Computed values

crystal, system, functional, remark, result
amorphous oxide of In and Zn in the atomic ratio 2:1, "In atom (neighbours O at 2.03, 2.07, 2.15, 2.22 and 2.37 Å; nearest metal In at 3.24 Å; 2.33 Å from the defect) at an O vacancy (charge +2; the missing O was bonded to 3 In; nearest metals In at 2.3 Å, In at 2.7 Å, In at 2.8 Å, Zn at 2.9 Å and Zn at 3.0 Å)", LAK on r2SCAN geometries, "such values missed their lab check, which had only other elements; a learned potential made the glass; includes a lasting rearrangement of the glass", ¹¹⁵In quadrupolar coupling constant C_Q -359 MHz; electric field gradient asymmetry parameter 0.15
"SiO2 (amorphous, surface OH: 4.1 nm⁻²)", "band of the scissor of CH2 bonded to C and N (2 modes per cell) at the reacting site after the step O-H* + SiMe3(NC4H8) → O-SiMe2(NC4H8)* + CH4, 1.5 nm² supercell", r2SCAN+rVV10, "such values missed their lab check in r2SCAN+rVV10; one small patch, and a learned potential made the glass; the product may have lower forms", harmonic wave number of the lowest-energy mode in the band 1498 1/cm; ω_harm (highest mode of the band) 1510 1/cm
ferroelectric orthorhombic HfO2, "aluminum substituting for hafnium complexed with silicon substituting for hafnium, charge -1, C1 symmetry, local vibrational mode: the 3rd highest of 3", r2SCAN, "its lab check passed, but had no case like this; may lie within the host's longitudinal optical band", change in harmonic wavenumber when the defect's silicon-28 atom is replaced by silicon-30 -10.5 1/cm; harmonic wavenumber shift Δν for ¹⁸O-for-¹⁶O substitution at one oxygen atom 1.67 Å from the defect's silicon -12.3 1/cm
"fluorinated monoclinic ZrO2(-111), with 18.0 F per nm²", "ligand transfer F* + AlCl(CH3)2 → Cl* + AlF(CH3)2, which hands Cl to a top Zr atom (originally bonded to 5 F and 3 O; already with 1 Cl in place of as many F), 1.33 nm² cell", r2SCAN+rVV10, "not checked against measurements; the ligand ends on another atom; the starting surface has a lower form; the surface is metastable, as it has a lower form", ΔE (separated reactants → separated products) 0.10 eV; desorption energy of the gaseous reaction product 1.05 eV
clean Ge(111)-2×2 with adatoms, "reaction AsH2C(CH3)3(g) → AsHC(CH3)3* + H* (dissociative adsorption; AsHC(CH3)3 goes to the Ge rest atom and H to the Ge adatom) at an adatom and the nearest rest atom (bare Ge and bare Ge), 1.66 nm² cell", r2SCAN+rVV10, -, "ZPE contribution to the surface reaction barrier Ea, referenced to the adsorbed reactant -0.09 eV; zero-point energy correction to the transition-state energy relative to the separated reactants -0.07 eV; change in zero-point energy on adsorption, before reaction 0.02 eV; change in the product's energy relative to the separated reactants on including ZPE -0.01 eV"
"hydroxylated anatase TiO2(001), with 4.7 terminal OH per nm²", "surface O atom (bonded to 2 Ti, and to Hf of the adsorbate; 1.1 Å below the adsorbate-free surface's top heavy atom) beside intact adsorbed HfCl4, coverage 0.78 per nm²", r2SCAN ΔSCF on r2SCAN+rVV10 geometries, "its lab check passed, but had no case like this; the real surface's full reconstruction is left out", "O 1s BE (vs. E_vac of the adsorbate-free surface, one-point calibration to experiment) 535.87 eV; O 1s binding energy shift relative to the substrate peak 0.22 eV; initial-state contribution to the O 1s core-level shift relative to the substrate peak 0.02 eV; ΔBE_final(O 1s) vs. substrate peak 0.20 eV"
amorphous oxide of In and Ga in the atomic ratio 1:2, "O atom (bonded to 1 In and 2 Ga; 3.13 Å from the defect) at an O vacancy (charge +2; the missing O was bonded to 3 In and 1 Ga; nearest metals Ga at 2.3 Å, In at 2.3 Å, In at 2.4 Å, In at 2.7 Å and Ga at 2.9 Å)", r2SCAN, "not checked against measurements; a learned potential made the glass; without the cell's charged background, about 0.2 eV higher per unit of positive charge; with the core hole its sign may differ", "initial-state oxygen 1s core-electron binding energy minus its mean value in the film without defects -0.26 eV; O 1s binding energy shift in the initial-state approximation, relative to the same atom without the defect -0.04 eV"
"freestanding Hf0.5Zr0.5O2 membrane with (001) faces and 2 cation layers, derived from the tetragonal P42/nmc polymorph", "indexed with a = 3.6 Å, b = 3.6 Å, c = 5.2 Å, alternating Hf/Zr layers, coverage of 2 H2O per 26 Å² surface cell on each side", r2SCAN on r2SCAN+rVV10 geometries, not checked against measurements; it may have no barrier to the lower form; sensitive to the arrangement of H; only metastable, unsigned vacuum potential jump ΔV_vac between opposite faces 0.51 eV